{"compound": "Si(111):H with a single H on every topmost Si atom", "system": "C atom (in C2H5; bonded to 3 H and C) of reacted C2H4 (turned into C2H5 (with H from the slab, on Si)), surface coverage 0.87 nm⁻²", "method": "r²SCAN+rVV10", "remark": "other products may be lower", "interatomic distance between bonded C and H atoms [Å]": 1.09, "carbon–carbon bond length [Å]": 1.53, "vertical distance above the highest heavy atom of the adsorbate-free surface [Å]": 2.8}
{"compound": "pair of neutral Sr and Sn atoms in vacuum", "system": "head-on approach along the lowest potential curve found, at the stated c.m. energy", "method": "scalar-relativistic PBE0", "remark": "not checked against measurements", "r_min at 1000 eV [Å]": 0.692, "r_min at 3000 eV [Å]": 0.4861}
{"compound": "aqueous conversion of [Hf(H3SiO4)(OH)3(H2O)2] (distorted octahedral, singlet, ligand bound by 1 O, protonated at O ×3) to [Hf(H3SiO4)(OH)3(H2O)3] (pentagonal bipyramidal, singlet, ligand bound by 1 O, protonated at O ×3)", "system": "balanced by liquid water; ligand, in any protonation state: silicate", "method": "PBE0-D3(BJ)/SMD//B3LYP-D4 with no outer waters", "remark": "not checked against measurements", "ΔG°(25 °C) [kJ/mol]": 36.9}
{"compound": "β-Si3N4(0001) with 6.0 NH2 and 6.0 NH per nm²", "system": "reaction N-H* + Ti(OiPr)4 → N-Ti(OiPr)3* + iPrOH (first ligand exchange), 1.50 nm² cell", "method": "rev-vdW-DF2//r²SCAN+rVV10", "remark": "r2SCAN+rVV10 missed its lab check on barriers", "forward reaction barrier from the adsorbed state [eV]": 0.75, "TS energy vs. separated reactants [eV]": -0.07, "reverse barrier height with respect to the products in their adsorbed state [eV]": 0.23, "overall energy barrier including desorption (largest rise from any state to a later one) [eV]": 0.94}